First-principles data

compound; system; functional; remark; integrated molar absorption coefficient summed over their IR stretching bands (after the step, field normal to the surface) [km/mol]
Si(100)-(2×1) with coadsorbed NH₂ and H (one pair per dimer, all NH₂ along one edge of the dimer row); those unreacted N-H bonds that were held in place (4 per cell) around the step N-H* + Hf(NEtMe)4 → N-Hf(NEtMe)3* + HNEtMe, lateral cell size 1.2 nm²; finite-field PBEsol; "not checked against measurements; the product may have lower forms; each bond is taken as a local mode"; 18